Relaxed structures from a DFT study of the aqueous cleavage of the Ti-O bond of Ti(OH)3-OTi(OH)3 (a cluster model of TiO2) by F⁻; 2 further explicit waters

They can include metastable forms and fragments. Learned potentials proposed many of the starting structures.

The reactants' complex (1 F, 10 H, 9 O and 2 Ti atoms, charge -1, singlet), relaxed in B3LYP-D4 in a continuum of water:
22
pbc="F F F"
O -3.417 -1.582 1.228
Ti -1.805 -0.973 0.589
O -1.87 -1.007 -1.23
O -0.433 -1.962 1.191
O -1.479 0.747 1.098
Ti -0.19 2.01 0.834
O 1.342 1.329 1.477
O -0.066 2.299 -0.959
O -0.615 3.604 1.645
F 1.961 -1.12 1.25
O 2.465 -1.147 -1.295
O 0.346 0.04 -2.444
H -3.525 -2.011 2.092
H -1.098 -0.679 -1.759
H 0.533 -1.662 1.231
H 1.625 0.36 1.406
H 0.116 1.54 -1.571
H -0.368 3.819 2.559
H 2.566 -2.073 -1.56
H 2.293 -1.172 -0.311
H 1.146 -0.423 -2.068
H 0.471 0.063 -3.404

The products' complex (1 F, 10 H, 9 O and 2 Ti atoms, charge -1, singlet), relaxed in B3LYP-D4 in a continuum of water:
22
pbc="F F F"
O -2.063 2.865 1.715
Ti -1.204 1.561 1.144
O -2.165 0.72 -0.257
O 0.486 2.115 0.482
O -0.911 0.299 2.532
Ti 1.878 -1.401 0.548
O 0.612 -2.358 -0.307
O 2.061 0.178 -0.304
O 1.333 -1.055 2.224
F 3.454 -2.315 0.575
O -1.21 -1.163 -1.868
O 1.097 0.022 -2.973
H 0.239 -0.392 -2.745
H -3.023 1.067 -0.543
H 0.79 3.033 0.488
H -0.094 -1.976 -0.899
H 1.513 0.978 -0.017
H 0.468 -0.575 2.413
H -1.231 0.446 3.434
H -1.631 -0.467 -1.286
H -1.937 -1.674 -2.254
H 1.539 0.094 -2.102

An intermediate (1 F, 10 H, 9 O and 2 Ti atoms, charge -1, singlet), relaxed in B3LYP-D4 in a continuum of water:
22
pbc="F F F"
O 2.373 -0.003 -2.883
Ti 1.068 0.108 -1.846
O 0.4 1.876 -1.807
O -0.321 -1.051 -2.401
O 1.601 -0.382 -0.104
Ti 1.285 -0.403 1.644
O 1.205 1.276 2.45
O 0.683 -2.05 2.289
O -0.824 -0.067 1.339
F 3.002 -0.696 2.274
O -1.869 -1.863 -0.36
O -1.272 2.327 0.236
H -2.167 2.439 -0.119
H 0.816 2.608 -2.285
H -0.234 -1.63 -3.172
H 0.401 1.816 2.459
H -0.261 -2.218 2.427
H -1.243 -0.751 0.745
H -1.046 0.82 0.938
H -1.6 -2.759 -0.105
H -1.315 -1.642 -1.157
H -0.681 2.244 -0.561

An intermediate (1 F, 10 H, 9 O and 2 Ti atoms, charge -1, singlet), relaxed in B3LYP-D4 in a continuum of water:
22
pbc="F F F"
O 0.417 2.386 -1.772
Ti -0.495 1.819 -0.488
O -0.888 3.154 0.75
O -2.097 1.011 -1.081
O 0.598 0.449 0.317
Ti 1.963 -0.923 -0.498
O 0.57 -2.089 -0.74
O 2.295 0.356 -1.773
O 2.79 -0.881 1.178
F 3.238 -2.092 -1.157
O -0.828 -0.684 2.326
O -2.029 -1.477 -0.006
H -2.177 -0.595 -0.438
H -0.521 4.049 0.691
H -2.306 0.962 -2.027
H -0.369 -1.893 -0.506
H 1.702 1.14 -1.875
H 2.507 -0.208 1.816
H 0.167 0.065 1.129
H -0.362 -1.417 2.754
H -1.379 -1.103 1.624
H -2.795 -2.028 -0.226

An intermediate (1 F, 10 H, 9 O and 2 Ti atoms, charge -1, singlet), relaxed in B3LYP-D4 in a continuum of water:
22
pbc="F F F"
O 3.018 0.809 -1.411
Ti 1.412 0.385 -1.439
O 0.346 1.507 -2.503
O 1.128 -1.403 -1.976
O 0.66 0.447 0.339
Ti -1.219 -0.1 1.096
O -1.718 1.672 1.519
O -1.928 0.707 -1.18
O -0.621 -0.672 2.55
F -2.943 -0.853 1.009
O 1.93 0.279 2.774
O -0.784 -1.93 -0.142
H -1.576 -2.29 -0.569
H 0.618 2.357 -2.878
H 1.847 -2.038 -2.11
H -1.51 1.994 2.409
H -2.256 -0.029 -1.717
H 1.05 -0.154 2.902
H 1.29 0.487 1.099
H -1.229 1.129 -1.732
H 2.575 -0.443 2.812
H -0.09 -1.86 -0.852

An intermediate (1 F, 10 H, 9 O and 2 Ti atoms, charge -1, singlet), relaxed in B3LYP-D4 in a continuum of water:
22
pbc="F F F"
O 0.918 0.001 -2.401
Ti -0.219 -1.108 -1.334
O -1.818 -0.089 -1.727
O -0.388 -2.608 -2.013
O -0.871 -1.124 0.61
Ti -0.734 0.473 1.875
O -1.291 -0.154 3.3
O 1.818 1.878 -0.517
O 1.187 0.291 1.776
F -0.697 2.331 2.182
O -2.311 1.043 0.551
O 1.615 -1.492 -0.148
H 1.662 -0.396 -2.877
H 1.667 1.386 0.318
H 1.728 0.349 2.577
H -2.577 -0.553 -2.108
H 1.537 1.245 -1.218
H -0.627 -1.937 1.08
H -2.218 0.644 -0.381
H -2.425 2 0.447
H 2.439 -1.314 -0.626
H 1.604 -0.866 0.634

The products' complex (1 F, 10 H, 9 O and 2 Ti atoms, charge -1, singlet), relaxed in B3LYP-D4 in a continuum of water:
22
pbc="F F F"
O -0.435 3.553 2.593
Ti -0.116 2.15 1.753
O -1.548 1.675 0.61
O 1.417 2.306 0.655
O 0.168 0.679 2.907
Ti 0.906 -1.418 -0.304
O -1.123 -0.681 -0.492
O 0.596 -1.53 1.472
O 1.558 0.15 -0.901
F 2.5 -2.372 -0.312
O 0.198 -2.655 -1.572
O -1.645 -1.42 -3.112
H -1.335 0.221 -0.111
H -2.401 2.131 0.565
H 1.934 3.113 0.523
H -1.217 -0.868 -3.783
H 0.421 -0.742 2.064
H 1.549 0.997 -0.365
H 0.126 0.709 3.873
H 0.825 -3.313 -1.908
H -1.458 -0.702 -1.417
H -0.919 -1.982 -2.739
